the C-decorated Σ9 (114)[11̄0] symmetric tilt grain boundary in bcc Mo (interstitially segregated, 2.37 solute atoms per square nanometre) was studied in r2SCAN, where its shortest carbon-molybdenum distance equals 2.16 Å, its C solute Bader net charge equals -1.53 e and its additional expansion perpendicular to the boundary plane vs. the clean boundary equals 0.10 Å.
Ti_{Zr} in monoclinic ZrO₂ (P2₁/c) (+2 charge state, S = 1, near-C1 symmetry) was studied in HSE06 (remark: a lower, rearranged state exists), where its net unpaired spin on all oxygen atoms combined equals 2.11 electrons, its net unpaired spin on all titanium atoms combined equals -0.06 electrons and its net unpaired spin on all zirconium atoms combined equals -0.05 electrons.
Within HSE06 on r2SCAN+rVV10 geometries, rutile-type TiO₂ with 2 Sn substituted for Ti per 8 formula units (single SQS, zero stress, space group P1) (remark: not checked against measurements) is found to have a calculated VBM–CBM gap of 3.52 eV.
Within ωB97M-V//r2SCAN+rVV10, the reaction Al* + 3 F* + 3 CH4(g) → Al(CH3)3(g) + 3 HF(g) at the added Al atom (originally bonded to 5 F) on alpha-AlF₃ (011̄2) slab with one surplus AlF₃ formula unit on the surface (1.92 nm² slab cell) (remark: r2SCAN+rVV10 missed its lab check on which materials etch) is found to have an overall reaction energy, normalized per atom removed of 9.10 eV.
Within LAK ΔSCF on r2SCAN geometries, the metal atom (of those within 4 Å) whose 1s level changes most at interstitial H (charge +1) in In-Ga-Zn oxide (amorphous, 2:1:3 metal atomic ratio) (remark: not checked against measurements; a learned potential made the glass; without the cell's charged background, about 0.2 eV higher per unit of positive charge) is found to have a ΔEB(In 3d) relative to the In average in the defect-free film (mean of 4 sites where the atom is In) of 0.10 eV, an In 3d XPS binding-energy shift from the element's average in the defect-free film (lowest of 4 sites occupied by In) of -0.53 eV and a highest In 3d core-level shift among 4 In sites, relative to the mean In 3d binding energy of the defect-free film of 0.57 eV.
two H sitting in one O vacancy of amorphous In-Ga-Zn oxide having In:Ga:Zn = 5:1:3 was studied in HISS (remark: a learned potential made the glass; not checked against measurements; a larger cell would probably lower r2SCAN's barrier at most sites), where its site-to-site variation (1σ) in the lowest single-hop activation barrier for 2 metal–H → metal–H + hydroxyl with net charge 0 equals 0.29 eV and its standard deviation among sites of the lowest energy barrier for two metal-bonded hydrogen atoms to combine into H₂ in a single hop (charge 0) equals 0.27 eV.
Cu_{Ti} in rutile (TiO₂) (charge 0, spin 3/2, about C1 symmetry, nucleus: O with 3 Ti at 1.93 to 2.03 Å, 4.58 Å from the atom with the most spin, mean of 2 alike) was studied in HSE06 (remark: a lower, rearranged state exists), where its isotropic ¹⁷O HFCC equals -1.32 MHz, its anisotropic part b of the ¹⁷O hyperfine interaction (A∥ = a_iso + 2b) equals -1.38 MHz, its electric quadrupole interaction constant eQV_zz/h of O-17 equals 1.70 MHz, its ηQ equals 0.73, its local spin population from Voronoi analysis equals 0.021 electrons and its s-orbital spin population in the atom's PAW sphere equals 0.001 electrons.
Within HSE06 (partly with r2SCAN force constants) + T-matrix and Boltzmann transport, Sn_{As} in c-BAs (q = -1, without phonon-carrier scattering) (remark: the same calculation in r2SCAN missed its lab check on dopants that give free carriers) is found to have a n_defect for a 10% reduction in κL at 300 K of 6.5e+17 cm^-3 and a n_defect for a 50% reduction in κL at 300 K of 7.1e+18 cm^-3.